First-principles data

MgMn₂O₃ (Immm, orthorhombic) | HSE06 (remark: not the ground state) | Γ-point frequency of the computational cell's topmost phonon branch: 595.9 cm⁻¹ | largest on-site spin moment: 4.437 Bohr magnetons
ZnTiN₂ (I-42d, tetragonal), biaxially strained by +4.5% in the (001) plane | PET-OMat-S (machine-learned potential) | E_strain: 22.40 meV atom⁻¹ | average in-plane stress (σ_xx + σ_yy)/2 (tensile > 0): 6.232 GPa
LiNbTe2 (P63/mmc) | r2SCAN | orientationally averaged effective hole mass (harmonic average): 0.781 m_e
BaIrSnO₆ (P312, trigonal) | HSE06 (remark: not the ground state) | formation energy per atom: -1.5 eV atom⁻¹
AuGaTe2 (P1), +1% biaxial strain in the (001) plane | HSE06+D3(BJ) | calculated smallest valence-to-conduction band gap at the same k-point: 1.300 eV
WCo₃Si₄ (R3, rhombohedral) | HSE06 | lowest q = 0 optical phonon frequency ν_opt (minus sign if imaginary): 162.0 cm⁻¹
A15 V3Ge (Pm-3n) | AM05 (remark: without LO-TO splitting) | highest phonon wavenumber at q = 0 (without LO–TO splitting): 279 cm⁻¹
BaAl2O4 (C2), -2.4% uniaxial strain along [001] | PBEsol | static dielectric constant κ: 12
TlNbO₃ (R3m, rhombohedral) | PBEsol (remark: without LO-TO splitting) | highest phonon wavenumber at q = 0 (without LO–TO splitting): 569 cm⁻¹
Mg₂In₂O₅ (R3m, rhombohedral), +3% strain along [0001], no Poisson relaxation | r2SCAN | static dielectric constant κ: 13
AuAlSSe (I2₁2₁2₁, orthorhombic) | PBEsol (remark: without LO-TO splitting) | highest phonon wavenumber at q = 0 (without LO–TO splitting): 411 cm⁻¹
Al₂Ni₃As (R-3m, rhombohedral), in the unit cell of Mg₂Ni₃As | r2SCAN | calculated band-gap energy: 0.0 eV